When the SnGeO₄(100) surface (Cmmm) (d_slab = 12.9 Å) is calculated with PBE0@PBE, the ionization energy is 9.73 eV.

When the (010) surface of HfTiSi2 (P21/m) (3.7 Å film) is calculated with r2SCAN, the density of states within about 0.2 eV of the Fermi level is 0.585 states/eV per atom.

When the ZrTiN₂(112̄0) surface (R3̄m) (d_slab = 7.8 Å) is calculated with optB88-vdW (remark: doubtful: it includes the strain energy of another functional's geometry), the surface energy is 2.98 J/m2.

We ran PBE+D3(BJ) on Sb₂SSeTe (R3m) and found that its volume is 26.8 Å³/atom.

We ran PBEsol on the Zr₄CN₃(010) surface (C2/m) (d_slab = 8.0 Å) and found that its density of states within about 0.2 eV of the Fermi level is 0.571 states/eV per atom.

When the Sc₃InAlN₅(110) surface (I4mm) (d_slab = 4.4 Å) is calculated with LDA (remark: doubtful: it includes the strain energy of another functional's geometry), the surface energy is 1.29 J/m2.

We ran PBEsol on a thin film exposing the (001) face of YN (roughly 15 angstroms thick) and found that its lattice constant a is 3.433 Å, its mean distance to the nearest neighbour is 2.362 Å and its height between the outermost atoms is 12.02 Å.

We ran optB88-vdW on HfTiSe₄ (P3̄m1) and found that its density of states within about 0.4 eV of the Fermi level is 0.260 states/eV per atom, its shear modulus (Hill average) is 23.49 GPa, its Young's modulus (Hill average) is 57.82 GPa, its elastic constant C11 is 118.9 GPa, its elastic constant C12 is 26.75 GPa and its elastic constant C13 is 11.75 GPa.